Calculated properties

| Compound | Space group | Functional | Remark | Bulk modulus [GPa] |
|---|---|---|---|---|
| ZrTaNi4 | F-43m | PET-OMat-S (machine-learned potential) | - | 187 |
| ZnZr2HfO | Cmc21, no. 36 | DFT (PBEsol) | - | 149 |
| AgScSrSSe2 | Cmcm, no. 63 | DFT (r2SCAN) | - | 57 |
| Al2Ni2Se5 | P-3m1, no. 164 | rVV10 | not the ground state; doubtful | 45 |
| Sn3Ni2RhLa3 | P-62m, no. 189 | SevenNet-0 (machine-learned potential) | - | 84 |
| YAcSr2O4I2 | Amm2, no. 38 | MACE-MPA-0+D3(BJ) (machine-learned potential) | - | 40 |
| ZnHg4Se2Te3 | Imm2, no. 44 | PET-MAD-S 1.6 (machine-learned potential) | - | 44 |
| Ba3Mg4Zn2Sb6 | P31m | PET-OMat-S (machine-learned potential) | - | 36 |
| W3P2N | R32, no. 155 | PET-MAD-S 1.6 (machine-learned potential) | - | 266 |
| MgCa3O4 | Cmmm, no. 65 | DFT (r2SCAN) | - | 125 |
| Ga4Zn2Rh8MgLi | I4/mmm, no. 139 | PET-OMAD-S (machine-learned potential) | - | 174 |
| InZnSc | P63mc, no. 186 | DFT (PBEsol) | - | 80 |
| CuCo3Y8S4 | Cm, no. 8 | MACE-MPA-0 (machine-learned potential) | - | 76 |
| MoZr4Ge3 | I4/mcm, no. 140 | DFT (PBEsol) | - | 152 |
| MoHf2Si2 | P4/mbm, no. 127 | DFT (r2SCAN) | - | 183 |
| InMgPt4La4 | P4/m, no. 83 | PET-OMAD-S (machine-learned potential) | - | 78 |
| Cu4Y3Si3Ge | Imm2, no. 44 | SevenNet-0 (machine-learned potential) | - | 109 |
| W3Nb3Ta4 | Amm2, no. 38 | PET-MAD-S 1.6 (machine-learned potential) | - | 150 |
| ZnCd2SeTe2 | Cm, no. 8 | DFT (PBEsol) | - | 48 |
| TiSiC2 | R3m, no. 160 | DFT (PBEsol) | - | 191 |
| ZnNiBaGe2 | F222, no. 22 | DFT (PBEsol) | - | 68 |
| Pb4Cs4I3Cl9 | Pm, no. 6 | PET-MAD-S 1.6 (machine-learned potential) | - | 15 |
| BiCuSF2 | Cmcm, no. 63 | DFT (PBEsol) | - | 49 |
| cubic perovskite cesium calcium hydride | - | DFT (PBEsol) | - | 25 |
| Al2SiTe | I-42d, no. 122 | hybrid DFT (HSE06) | - | 59 |
| AlRu2Mo | P4/mmm, no. 123 | PET-OMat-S (machine-learned potential) | - | 239 |
| Ta2Si3Ge | Amm2, no. 38 | PET-OMat-S (machine-learned potential) | - | 166 |
| Zn2CaRb2Se3S | Cm, no. 8 | DFT (PBEsol) | - | 28 |
| ScLa3I4Br4 | Cm, no. 8 | r2SCAN+D3(BJ) | - | 15 |
| CrHf2Si2 | P4/mbm, no. 127 | SevenNet-0 (machine-learned potential) | doubtful: the cell is unstable against strain in DFT | 157 |
| MgBa2As2 | Cmc21, no. 36 | MACE-MPA-0 (machine-learned potential) | - | 33 |
| RuCaSrH6 | F-43m, no. 216 | SevenNet-0 (machine-learned potential) | - | 56 |